Calculated properties

Formula; Space group; Case; Theory; Result
MnAl; Pm-3m; Sc substituting for Mn, 1 in 16; mBEEF; "average DOS within approximately ±0.4 eV of the Fermi level 0.647 states/eV per atom; spin polarisation in the vicinity of the Fermi level -25.17 %; net magnetic moment of the simulation cell (spin only) 42.99 μB; largest on-site spin moment 3.046 μB"
Hf3Zr4N7; R3; neutral Zr vacancy (site 2 of 2), 28-atom cell; HSE06; average DOS within approximately ±0.4 eV of the Fermi level 0.201 states/eV per atom